Task: estimate the ωB97M-V//ωB97X-D3(BJ) result for the gas-phase dissociative electron attachment e⁻ + Rh(EtCp)(cod) → Rh(cod)⁻ + EtCp (cod: 1,5-cyclooctadiene) (remark: not checked against measurements; a ground state's spin is unsure).
Answer: E_th (thermochemical, 0 K) 3.93 eV